DFT results

ordered Hf0.5Zr0.5O2 (space group Pc, #7), oxygen–hafnium divacancy (V_O–V_Hf), polar orthorhombic phase, Hf and Zr in alternate (001) planes, charge -1, spin 1/2, on the O site with 2 Hf and 1 Zr at a mean 2.11 Å, about C1 symmetry, nucleus: Zr with 7 O at 2.04 to 2.29 Å, 2.1 Å from the atom with the most spin by DD-PBE0 on HSE06 geometries (remark: this charge is never the stable one; the isotropic part is numerically unsure by about 3 MHz; the isotropic part lacks core polarization) -> isotropic ⁹¹Zr hyperfine coupling a 12.8 MHz
monoclinic zirconium(IV) oxide, pair made of an O monovacancy and Cl incorporated on the O sublattice (V_O–Cl_O), charge -2, spin 1/2, on the O site with 4 Zr at a mean 2.21 Å and the O site with 3 Zr at a mean 2.09 Å, about C1 symmetry, nucleus: Zr with 6 O at 2.08 to 2.28 Å, 3.28 Å from the atom with the most spin by r2SCAN on HSE06 geometries (remark: hardly checked against measurements for such a metal; much of the isotropic part may be the PAW potential's error; the isotropic part is numerically unsure by about 3 MHz; the orbital term is left out, and may be large; the isotropic part lacks core polarization; in a test radical the isotropic part was over 25% off the all-electron value) -> isotropic ⁹¹Zr hyperfine coupling a -2.79 MHz
zircon (ZrSiO4), Zr monovacancy (V_Zr), charge -3, spin 1/2, about Cs symmetry, nucleus: Zr with 8 O at 2.13 to 2.28 Å, 4.59 Å from the atom with the most spin by PBEsol on HSE06 geometries (remark: this charge is never the stable one; the state is in doubt; the isotropic part is numerically unsure by about 3 MHz; the isotropic part lacks core polarization) -> isotropic ⁹¹Zr hyperfine coupling a 0.96 MHz
α-aluminum(III) oxide, Zr incorporated on the Al sublattice (Zr_Al), charge -1, spin 1, about C3 symmetry, nucleus: Zr with 6 O at 2.12 to 2.23 Å, part of the defect and with the most spin by r2SCAN on HSE06 geometries (remark: hardly checked against measurements for such a metal; much of the isotropic part may be the PAW potential's error; the isotropic part is numerically unsure by about 3 MHz; the orbital term is left out, and may be large; the isotropic part lacks core polarization; in a test radical the isotropic part was over 25% off the all-electron value) -> isotropic ⁹¹Zr hyperfine coupling a 136 MHz